Crystal, Space group, Case, Functional, Remark, Result
Ge2ZrNbO6, Pmm2, -, PBEsol, -, volume 13.4 Å³/atom
ordered Hf₀.₅Zr₀.₅O₂, "P4̄m2, No. 115", -0.75% biaxial strain in the (001) plane, PET-OMat-S (machine-learned potential), -, volume 11.3 Å³/atom
ordered In₀.₂Ga₀.₆Al₀.₂Sb, "Imm2, No. 44", +2.4% biaxial strain in the (001) plane, MACE-MPA-0 (machine-learned potential), -, "energy relative to the unstrained cell 6.681 meV/atom; mean in-plane stress, positive in tension 1.412 GPa"
titanium niobium aluminum carbide TiNb₃Al₂C₂, "P3̄m1, No. 164", +2% biaxial strain in the (0001) plane, optB88-vdW, -, density of states within about 0.4 eV of the Fermi level 0.412 states/eV per atom
Sc₆Co₇Al₁₆ intermetallic, "Fm3̄m, No. 225", -, PBE, -, largest spin moment on one atom 0.000 μB
ordered Zr₀.₂₅Ti₀.₇₅O₂, "P2, No. 3", -, MACE-MPA-0 (machine-learned potential), without LO-TO splitting, top optical phonon 781 cm-1
Au2AgSb, P-6m2, -, PBE+D3(BJ), -, energy of formation 0.11 eV/atom
zinc-blende Si₀.₅Ge₀.₅, "F4̄3m, No. 216", +0.5% biaxial strain in the (001) plane, PBE0, -, calculated smallest direct gap 3.301 eV
copper nickel sulfide CuNiS₂, "P6̄m2, No. 187", -, LDA, -, calculated band gap 0.00 eV
CoTe, P63/mmc, -, rVV10, -, density of states within about 0.4 eV of the Fermi level 0.857 states/eV per atom
indium aluminum nitride In₂AlN₃, "P3̄m1, No. 164", at 8 GPa, PBE, -, volume 11.0 Å³/atom
YLuSi₂O₇, "C2, No. 5", -, PBE, doubtful, hole mass (harmonic mean over directions) 2.598 m_e
B2 IrAl, "Pm3̄m, No. 221", -, vdW-DF-cx, doubtful, density of states within about 0.2 eV of the Fermi level 0.278 states/eV per atom; mean Fermi velocity 4.480 10⁵ m/s
HfAu intermetallic, "Pm3̄m, No. 221", -, r2SCAN, -, volume 19.2 Å³/atom
Cs₄NiAs₂Cl₁₂, "R3̄m, No. 166", -, SevenNet-0 (machine-learned potential), without LO-TO splitting, top optical phonon 285 cm-1
CsH₂PO₄, "P2₁/m, No. 11", "+1.5% biaxial strain in the (001) plane, other dimensions held", revPBE+D3(BJ), doubtful, hole mass (harmonic mean over directions) 5.958 m_e